Computed values

Crystal & Space group & Case & Functional & Result \\
\hline
B2 N8 Ti9 & R$\bar{3}$m & - & DFT (r2SCAN) & incompressibility 290 GPa \\
MgSnO2F2 & Pmmm & element: Sn & r2SCAN, harmonic & RMS displacement of Sn along one axis at 298 K (r2SCAN) 0.059 Å \\
Au3 In1 O6 & C2/m & - & DFT (r2SCAN) & density 9.61 g/cm^3; energy relative to competing phases 13 meV/atom; cohesive energy per atom 3.56 eV per atom \\
BeB2CN4 & Cm & (010) surface & r2SCAN+rVV10 & specific surface energy 2.70 J m⁻² \\
Al1 As1 Ba3 Ca1 O8 & Pc & - & DFT (r2SCAN) & incompressibility 75 GPa \\
Tm2GaAs2 & P4/nmm & no spin & DFT (r2SCAN) & density 8.20 g/cm^3; total DOS at the Fermi energy 0.189 per eV per atom \\
B4 Cd1 Sc2 Zr1 & P$\bar{6}$m2 & (0001) surface & DFT (r2SCAN) & specific surface energy 1.08 J m⁻² \\
Ca1 Mn6 O9 Sr2 & Immm & - & r2SCAN+U & density 4.95 g/cm^3; energy relative to competing phases 35 meV/atom \\